Formula  Space group  System  Method  Result
Ir₂RhAl₃  Cmmm  -2% (001) biaxial strain  r2SCAN  longest distance from Ir to its first shell of neighbours 2.590 Å; strain normal to the (001) plane 2.635 %
MgIr3  Imm2  at 6 GPa  r2SCAN  longest distance from Ir to its first shell of neighbours 2.789 Å; change in volume -2.092 %